First-principles data

Interstitial H in Si2N2O (Cmc21) (net spin 0 μB at charge +1 and 1 μB at charge 0) was studied in DFT-HSE06 (remark: a lower electronic state was found; one charge is never the lowest (negative U); one vibration describes it poorly; such values missed their lab check), where its Huang–Rhys factor S for relaxation in charge state +1 from the geometry of charge state 0 equals 16, its effective mode energy in charge state +1, one-dimensional +1/0 configuration coordinate equals 339 meV and its effective mode energy in charge state 0, one-dimensional +1/0 configuration coordinate equals 61 meV.